According to r2SCAN meta-GGA, a-In-Zn-O (In:Zn = 1:2) containing an F_i defect (charge -1, as a fluoride ion, with F bonded to In at 2.23 Å, Zn at 2.32 Å, In at 2.53 Å, In at 2.56 Å) (remark: a learned potential made the glass) has a wavenumber of the highest harmonic normal mode of the defect in a frozen host of 327 1/cm and a net Bader charge of that fluorine atom of -0.82 e. At the r2SCAN meta-GGA level, interstitial F in amorphous In-Ga-Zn oxide (In:Ga:Zn = 1:4:1) (charge -1, as a fluoride ion, with F bonded to Ga at 2.02 Å, In at 2.11 Å) (remark: a learned potential made the glass) shows a wavenumber of the highest harmonic normal mode of the defect in a frozen host of 409 1/cm and a net Bader charge of that fluorine atom of -0.79 e.